First-principles data

[HSE06, of the electrons alone, at long wavelengths] LiAlTe₂ (lithium aluminum telluride) (I-42d): refractive index anisotropy (Δn) = 0.054, refr. index = 2.350
[r²SCAN, of the electrons alone, at long wavelengths] Mg₂HgTe₃ (Cc): refractive index anisotropy (Δn) = 0.043, refr. index = 2.567
[PBE0, of the electrons alone, at long wavelengths] K2Cd2Si2O7 (C2221): refractive index anisotropy (Δn) = 0.037, refr. index = 1.636
[r²SCAN, of the electrons alone, at long wavelengths] Mg₂CdS₃ (Cmc2₁): refractive index anisotropy (Δn) = 0.022, refr. index = 2.056
[r²SCANh, of the electrons alone, at long wavelengths] Ag2InBSe4 (I-4): refractive index anisotropy (Δn) = 0.024, refr. index = 2.727
[HSE06, on the structure from r²SCAN+U, of the electrons alone, at long wavelengths] ZrVO₄ (P2/c): refractive index anisotropy (Δn) = 0.160, refr. index = 2.352
[HSE06, on the structure from r²SCAN+U, of the electrons alone, at long wavelengths] Sc₃VO₆ (R-3): refractive index anisotropy (Δn) = 0.021, refr. index = 2.036
[r²SCAN, of the electrons alone, at long wavelengths] Ce3GeO8 (I-42m): refractive index anisotropy (Δn) = 0.022, refr. index = 2.533
[r²SCANh, of the electrons alone, at long wavelengths] ordered Cd₀.₅Zn₀.₅Te (I-42d): refractive index anisotropy (Δn) = 0.018, refr. index = 2.693
[r²SCAN0, of the electrons alone, at long wavelengths] Sr₃GeO₅ (P4/ncc): refractive index anisotropy (Δn) = 0.018, refr. index = 1.750
[r²SCANh, of the electrons alone, at long wavelengths] CdInAlSe4 (I-4): refractive index anisotropy (Δn) = 0.006, refr. index = 2.388
[HSE06, of the electrons alone, at long wavelengths] PbPr₂Se₄ (I-42d): refractive index anisotropy (Δn) = 0.081, refr. index = 3.114
[r²SCANh, of the electrons alone, at long wavelengths] SrErAl₃SiO₃N₄ (P6₃mc): refractive index anisotropy (Δn) = 0.047, refr. index = 1.970
[HSE06, of the electrons alone, at long wavelengths] Bi₂Te₂O₅(TeO₃)₂ (P2₁/c): refractive index anisotropy (Δn) = 0.046, refr. index = 2.130; vs measured: Bi2Te2O5(TeO3)2 (chekhovichite, P21): refractive index 2.65 (at 589 nm, greatest principal value)
[HSE06, on the structure from r²SCAN+U, of the electrons alone, at long wavelengths] Sr₂MnTiO₅ (Ima2): refractive index anisotropy (Δn) = 0.065, refr. index = 2.076
[HSE06, of the electrons alone, at long wavelengths] Zn₂TaN₃ (Cmc2₁): refractive index anisotropy (Δn) = 0.057, refr. index = 2.416